| Compound | Space group | System | Functional | ΔHf [eV atom⁻¹] |
|---|---|---|---|---|
| orthorhombic barium metaplumbate | - | - | r²SCAN+rVV10 | -1.99 |
| In8Ga16Al6SnSiO48 | C2 | no spin | r²SCANh | -2.21 |
| NiCu47Sn16 | Cm | - | r2SCAN | 0.03 |
| Ta4C3N | Pm-3m | - | r2SCAN | -0.77 |
| Y36TaW5O72 | P-1 | - | r2SCAN | -3.63 |
| Mg4ZnSe5 | Cmc21 | - | r2SCAN | -1.34 |
| Nb2Se2S | P21/m | - | r²SCAN+D4 | -1.13 |
| Ca7NbSi2N9 | P21/m | - | r2SCAN | -1.40 |